First-principles data

Crystal; Space group; Case; Method; Contribution of {106} to the surface area of the equilibrium crystal shape (ECS) [%]
Zr3Ta6PbSnC7; P3m1, #156; face: (1 0 6); r2SCAN; 29